First-principles data

orthorhombic Pt3Ti3ScY2 (Amm2, No. 38); DFT-r2SCAN; average nearest-neighbor distance around Y (CN = 15): 3.271 angstrom